Q: What does r2SCAN give for CoAl2 (space group I4/mmm) (remark: without LO-TO splitting)?
A: The maximum zone-center phonon frequency (no LO-TO splitting) is 476 cm-1.

Q: What does PET-MAD-S 1.6 (machine-learned potential) give for SrGa2SiN4 (space group I-42m, tetragonal)?
A: The softest optical mode frequency at q = 0 (negative if unstable) is 178.1 cm-1, the orientation-averaged phonon thermal conductivity at room temperature is 16.11 W/m-K, the lattice thermal conductivity perpendicular to the c axis at room temperature is 18.56 W/m-K, the c-axis lattice thermal conductivity at room temperature is 11.21 W/m-K and the average lattice thermal conductivity of the isotopically pure crystal at room temperature is 16.33 W/m-K.

Task: estimate the r2SCANh result for ordered Ga0.5Al0.5As (space group P21/m, monoclinic) (on the lattice of GaAlP2).
Answer: calculated smallest valence-to-conduction band gap at the same k-point 0.882 eV

Task: estimate the PBEsol result for IrNi2GaB (space group P4/mmm, tetragonal).
Answer: bulk modulus B 218 GPa